Computed values

[HISS] V_O centre in the near-interface region of Al₂O₃ on cation-terminated In₀.₅Ga₀.₅As(001), 0.0 Å into the amorphous Al2O3 from interface 2, the lower cation-terminated (001) face of In0.5Ga0.5As against Al2O3, total charge +1, reaction: H in the O vacancy → the vacancy + H on a nearby anion (remark: one path at one site in one model; not checked against measurements): ETS − EIS = 2.05 eV
[r2SCAN meta-GGA] near-interface Si dangling bond backed by three Si, HfSiO₄ on Si(001), 0.5 Å into the Si from interface 2, the lower (001) face of Si against HfSiO4, total charge -1, reaction: Si-H + H in a bond of the channel → bare Si + H2 (remark: one path at one site in one model; the bonds that change differ from those named; the same calculation in HSE06 missed its lab check): ETS − EIS = 1.21 eV, energy of the transition state relative to the final state = 0.94 eV, energy difference between final and initial states, E_f − Ei = 0.28 eV